Computed values

We ran DFT-r2SCAN on As1 Ca2 Pd8 (Amm2) and found that its average Bader volume of Ca is 13.9 Å³, its average Bader volume of Pd is 19.5 Å³ and its average Bader volume of As is 18.1 Å³.